First-principles data

Q: What does DFT-LDA give for NaLiTaNbO<sub>6</sub> (R3)?
A: The NaLiNb<sub>2</sub>O<sub>6</sub>–NaLiTa<sub>2</sub>O<sub>6</sub> mixing energy (R3 endmembers as reference) is 0.913 meV atom⁻¹.

Q: What does PBE0 give for Na<sub>2</sub>Li<sub>2</sub>Ta<sub>3</sub>NbO<sub>12</sub> (R3) (remark: doubtful: it includes the strain energy of another functional's geometry)?
A: The NaLiNb<sub>2</sub>O<sub>6</sub>–NaLiTa<sub>2</sub>O<sub>6</sub> mixing energy (R3 endmembers as reference) is 1.614 meV atom⁻¹.